DFT results

Formula; Space group; System; Functional; Remark; Result
monoclinic Bi₂VAsO₈; C2; Si_Bi defect (site 2 of 2), 1 of 4 replaced; GGA-PBEsol; doubtful; "net spin magnetic moment per cell 0.333 μ_B; highest spin magnetic moment among all atomic sites 0.063 μ_B"
SnSiO4; Cmmm; neutral Si vacancy, under +1.5% of biaxial strain in the (010) plane ({110} on the underlying tetragonal axes), 24-atom cell; mBJ; -; "net spin magnetic moment per cell 4 μ_B; highest spin magnetic moment among all atomic sites 0.605 μ_B"
HgZnSSe; P3m1; Cu substituting for Zn, 1 in 9; LDA; doubtful; "net spin magnetic moment per cell 0.134 μ_B; highest spin magnetic moment among all atomic sites 0.033 μ_B"
zinc-blende SnC; F-43m; B substituting for Sn, 25% B; AM05; doubtful; "net spin magnetic moment per cell 0.116 μ_B; highest spin magnetic moment among all atomic sites 0.016 μ_B"
FeOCl; P2/c; Se substituting for Cl, 1 in 12; rVV10; -; "net spin magnetic moment per cell 0.981 μ_B; highest spin magnetic moment among all atomic sites 3.400 μ_B"
sphalerite-type cadmium(II) telluride; -; neutral Cd_Te defect, 32-atom simulation cell; rSCAN; doubtful; net spin magnetic moment per cell 2 μ_B
cubic MoSBr; F4̄3m; neutral V_Br defect, 24-atom simulation cell; GGA-PBE; doubtful: the moment doesn't fit the electron count, so bands are partly filled on this k-mesh; "net spin magnetic moment per cell 0.665 μ_B; highest spin magnetic moment among all atomic sites 0.162 μ_B"
tetragonal K₄IrO₄; I4/m; neutral V_O defect, 36-atom simulation cell; r²SCAN+D3(BJ); -; "net spin magnetic moment per cell 8 μ_B; highest spin magnetic moment among all atomic sites 1.079 μ_B"